1. CdBe4S2Se3 (space group #119): PET-OMat-S (machine-learned potential) (remark: without LO-TO splitting) highest-frequency Γ mode without LO–TO splitting 600 cm⁻¹
2. Zr2CoPtCu2Ga2 (space group P-4m2): GGA-PBEsol (remark: without LO-TO splitting) highest-frequency Γ mode without LO–TO splitting 238 cm⁻¹